Calculated properties

| Compound | Case | Method | Remark | Result |
|---|---|---|---|---|
| bare θ-TaN(0001), ending in Ta | surface Ta atom (bonded to 3 N, and to Cl of the adsorbate; level with the adsorbate-free surface's top heavy atom; one of 5 alike) beside reacted HfCl4 (split into Cl2Hf (on Ta) and 2 × Cl (on Ta)), adsorbed at a surface density of 1.12 × 10¹⁴ per cm² | RPBE ΔSCF on r²SCAN+rVV10 geometries | its lab check passed, but had no case like this; the surface is metastable, as it has a lower form; its calibration, in a metal, may not carry over; other products may be lower | Ta 4f7/2 BE (vs. EF, one-point calibration to experiment) 22.72 eV |
| Ta(110) (clean surface) | surface Ta atom (bonded to H and 10 Ta, and to B of the adsorbate; 0.1 Å above the adsorbate-free surface's top heavy atom; one of 3 alike) beside the adsorbed product of the step BH3 → BH2* + H*, adsorbed at a surface density of 0.81 × 10¹⁴ per cm² | RPBE ΔSCF on r²SCAN+rVV10 geometries | its lab check passed, but had no case like this; the product may have lower forms | Ta 4f7/2 BE (vs. EF, one-point calibration to experiment) 21.91 eV; Ta 4f7/2 core-level shift with respect to the substrate line 0.34 eV |